First-principles data

At the DFT-r2SCAN level, an Ag<sub>12</sub>PbMg<sub>5</sub>Ge<sub>6</sub>Se<sub>24</sub>(1 1 -2) slab (#5) shows a surface energy σ of 0.30 J/m².
According to r2SCAN+rVV10, SnSi<sub>2</sub>O<sub>6</sub> (#2) has a bulk modulus B of 78 GPa.
According to r2SCAN+rVV10, IrAsSe (Pca21) has a calculated bandgap energy of 1.43 eV.
According to DFT-r2SCAN, cobalt iron silicide (Co<sub>2</sub>FeSi) (#225) has a calculated density of 7.65 g/cm^3, an energy relative to competing phases of -44 meV per atom, a cohesive energy of the solid of 5.10 eV atom⁻¹ and a total density of states (TDOS) at E<sub>F</sub> of 0.17 per eV per atom.
At the DFT-r2SCAN level, hafnium osmium carbide (Hf<sub>2</sub>OsC) (#166) shows a magnetic moment per atom of 0.00 μB/atom.
At the HSEsol level, ZnAl<sub>2</sub>P<sub>4</sub>H<sub>4</sub> (#82) shows a formation energy of -0.32 eV atom⁻¹.
According to DFT-r2SCAN, thorium iridium germanide (ThIrGe) (#194) has a calculated density of 12.91 g/cm^3, an energy relative to competing phases of 0 meV per atom, a cohesive energy of the solid of 6.62 eV atom⁻¹ and a total density of states (TDOS) at E<sub>F</sub> of 0.78 per eV per atom.
At the DFT-r2SCAN level, lanthanum yttrium oxide (LaYO<sub>2</sub>) (#12) shows a formation energy of -3.05 eV atom⁻¹.
At the DFT-r2SCAN level, the (010) surface of Ca3La2Ge5 (Cmcm) shows a WF of 2.13 eV.
At the DFT-r2SCAN level, Sm2MgGe2 (Cmmm) (remark: 4f moments left out) shows a magnetic moment per atom of 0.00 μB/atom.
At the DFT-r2SCAN level, Sc<sub>4</sub>Zr<sub>11</sub>GeS<sub>30</sub> (#12) shows a calculated density of 3.44 g/cm^3, an energy relative to competing phases of 53 meV per atom and a cohesive energy of the solid of 5.46 eV atom⁻¹.
At the DFT-r2SCAN level, an aluminum titanate(1 0 0) slab (#9) shows a surface energy σ of 1.62 J/m².
According to DFT-r2SCAN, Ni<sub>26</sub>Pt<sub>6</sub>Ge<sub>30</sub>BAs (#6) has a formation energy of -0.28 eV atom⁻¹.
According to DFT-r2SCAN, spinel hafnium(IV) nitride has a formation energy of -1.88 eV atom⁻¹.
According to the study of a defect in HSE06 (on r2SCAN's structures), Nb incorporated on the Zr sublattice in Zr<sub>3</sub>SiO<sub>8</sub> (#121) has a HSE06 acceptor ionisation energy of the defect, measured from the top of the valence band of 4.37 eV, a HSE06 ionization energy of the deepest defect level, measured from the nearer band edge of 1.94 eV and an impurity donor depth below the bottom of the conduction band with the HSE06 hybrid functional of 1.94 eV.
At the DFT-r2SCAN level, intermetallic Hf<sub>2</sub>RuAu (#129) shows a formation energy of -0.60 eV atom⁻¹.
At the DFT-HSE06 level, CaTh(PO4)2 (Pc) shows a calculated min. direct gap of 6.75 eV.
At the r2SCAN+rVV10 level, Rb(HNO<sub>3</sub>)<sub>6</sub>(NO<sub>3</sub>) (#146) (NM calculation) shows a calculated min. direct gap of 3.97 eV.
According to DFT-r2SCAN, a La<sub>4</sub>Sc<sub>4</sub>PS<sub>10</sub>Cl(0 0 1) slab (#1) (remark: may be polar) has a surface energy σ of 0.71 J/m².
According to DFT-r2SCAN, the (20-1) surface of Ag2Al2TeS3 (C2) has a surface energy σ of 0.44 J/m².
At the DFT-r2SCAN level, intermetallic ZrZnAl<sub>6</sub> (#123) shows a volume of 16.6 Å^3/atom.
At the DFT-r2SCAN level, an intermetallic NiCu<sub>4</sub>Be<sub>4</sub>Tl(0 0 1) slab (#129) shows a surface energy σ of 0.39 J/m².
According to DFT-r2SCAN, the (10-12) surface of ScMo3N6 (P6322) has a WF of 5.20 eV.
According to DFT-HSE06, Zn<sub>4</sub>GeSiO<sub>8</sub> (#216) has a calculated bandgap energy of 3.95 eV.
At the DFT-r2SCAN level, scandium molybdenum nitride (ScMoN<sub>2</sub>) (#194) shows a volume of 10.4 Å^3/atom.
Experiment gives Ca2SnO4 (Pbam) a band gap of 5.05 eV. At the G0W0 from r2SCAN level, calcium orthostannate (#55) shows a calculated G₀W₀ quasiparticle band gap of 5.18 eV.
According to DFT-r2SCAN, intermetallic CaPd<sub>3</sub>Be<sub>2</sub> (#191) has a formation energy of -0.64 eV atom⁻¹.
At the DFT-r2SCAN level, tantalum niobium gold carbide (Ta<sub>7</sub>Nb<sub>2</sub>Au<sub>4</sub>C<sub>6</sub>) (#10) shows a formation energy of -0.54 eV atom⁻¹.
According to DFT-r2SCAN, the (1 5 1) facet of iron cobalt beryllium silicide (FeCo<sub>2</sub>BeSi<sub>2</sub>) (#65) has a WF of 4.87 eV.
According to DFT-r2SCAN, K3IrO5 (P1) has a formation energy of -1.31 eV atom⁻¹.
At the DFT-r2SCAN level, titanium tantalum aluminum carbide (Ti<sub>2</sub>TaAl<sub>2</sub>C<sub>2</sub>) (#166) shows a formation energy of -0.67 eV atom⁻¹.
At the DFT-r2SCAN level, manganese iron germanide (MnFe<sub>5</sub>Ge<sub>3</sub>) (#162) (remark: the magnetic order is undecided) shows a maximum local moment m<sub>max</sub> of 3.43 μ_B, a saturation magnetic polarisation J<sub>s</sub> of 1.16 T, an abs((N_↑ − N_↓)/(N_↑ + N_↓)) at E<sub>F</sub> of 43 % and an energy gain of the FM state over the most stable alternative spin configuration of -18 meV per magnetic atom.